Calculated properties

compound & space group & system & functional & remark & conduction-band effective mass [m0] & experimental value \\
\hline
ordered Sc$_{0.8}$Ga$_{0.2}$N & R-3m & - & PBEsol & doubtful: the gap is so narrow that the bands may be inverted & 0.29 & - \\
Zn$_{2}$NI & P3m1 & - & r²SCAN+D4 & - & 0.11 & - \\
BiAsSe2Te & - & sheet & PBE & - & 0.09 & - \\
MgZnSe2 & P3m1 & - & PBE & - & 0.13 & - \\
Cd3ZnSe4 & P3m1 & +4.5% shear strain between [11-20] and [1-100] & GLLB-SC & - & 0.10 & - \\
CsRbZrF$_{6}$ & P-3m1 & -0.75% uniaxial strain along [1-100] & PBE & doubtful: the result may have an error that comes from the set-up or the analysis & 4.58 & - \\
4H-SiC & - & - & RPBE & - & 0.36 & electron mass 0.36 m_e (4H, conductivity) \\
LaScAl$_{2}$O$_{6}$ & R32 & - & LDA & - & 2.35 & - \\
K$_{2}$WO$_{4}$ & C2/m & at 9 GPa & PBEsol & doubtful & 4.64 & - \\
Sn$_{2}$PtS$_{5}$Se & P3m1 & - & LDA & - & 0.35 & - \\
Cu$_{2}$WS$_{2}$Se$_{2}$ & - & 2D slab, +1.6% biaxial strain in its plane & PBE & doubtful: the differences between the cells may be largely numerical noise or rounding & 1.15 & - \\
Sr2SeSO2 & Cc, monoclinic & +2% (001) biaxial strain & PBEsol & - & 0.77 & - \\
ordered GeS0.25Te0.25Se0.5 & Pm & -1.5% (001) biaxial strain & PBEsol & - & 0.25 & - \\
Mg$_{3}$Y$_{2}$As$_{4}$ & P-43m & +1.5% biaxial strain in the (001) plane & RPBE & - & 0.46 & - \\
ordered Sn$_{0.5}$Ge$_{0.5}$O$_{2}$ & Pnc2 & +3% biaxial strain in the (001) plane, other dimensions held & revTPSS & - & 0.14 & - \\
Mg$_{3}$Zn$_{3}$Al$_{4}$N$_{8}$ & C2 & +3% uniaxial strain along [010] & PBEsol & - & 0.22 & - \\
ordered Sn$_{0.5}$Si$_{0.5}$O$_{2}$ & P2 & - & r²SCAN & - & 0.53 & - \\
SrBaTi$_{2}$O$_{6}$ & P4/mmm & -1% biaxial strain in the (001) plane & PBEsol & - & 0.55 & - \\
Pb$_{3}$HgS$_{4}$ & P3m1 & - & r²SCAN & - & 0.20 & - \\
InGaAl2N4 & P-42m & +1.6% uniaxial strain along [001] & PBEsol & - & 0.20 & - \\
Sc$_{2}$InN$_{3}$ & P-3m1 & - & WC & - & 0.52 & - \\
theta-Al2O3 & C2/m & - & PBE & - & 0.37 & - \\
In6GaP7 & R3m & - & PBEsol & - & 0.06 & - \\
Sc$_{2}$GaAl$_{2}$P$_{5}$ & Imm2 & - & PBEsol & - & 0.84 & - \\
BiSbTe$_{3}$ & - & 2D slab & LDA & - & 0.09 & - \\
Ca$_{2}$HgB$_{2}$O$_{6}$ & R-3m & - & PBEsol & - & 0.36 & - \\
InS & - & 2D slab, -1.2% uniaxial strain along a shortest lattice vector & PBE+D3(BJ)+SOC & - & 0.25 & - \\
MgSn$_{5}$O$_{6}$ & P4mm & - & r²SCAN+rVV10 & - & 0.37 & - \\
ZrGeSi2O8 & Imm2 & - & PBEsol & - & 0.41 & - \\
B$_{2}$NP & P3m1 & - & RPBE & - & 0.42 & - \\
Sn3GeSi2N8 & Imm2 & +2.25% shear strain between [001] and [010] & LDA & - & 0.19 & - \\
ordered Ge$_{0.5}$Si$_{0.5}$C & P-6m2 & -0.5% uniaxial strain along [0001] & vdW-DF-cx & - & 0.38 & - \\